According to r2SCAN, Ru at the grain boundary of a Σ7 (321)[-111] symmetric tilt bicrystal of fcc Cu (substitutional at Cu site, 4.18 solute atoms/nm²) (remark: the functionals differ on the solute's moment) has a m_Ru, magnetic moment of the Ru solute of 0.78 μ_B.